Calculated properties

Q: What does PBE0-D3(BJ) on r2SCAN+rVV10 geometries give for the reaction Ta-O + H2O → Ta-OH + H-O of one molecule with one Ta-O bond in amorphous Ta2O5 (at one 1.85 Å bond picked for a low transition state, with the attacked Ta bonded to 5 O, and the leaving O to 2 Ta at an angle of 134° to the bond) (remark: a learned potential made the glass; the attacked bond doesn't fully break; a higher saddle may lie on the way)?
A: The calculated transition-state band gap at Γ is 5.48 eV.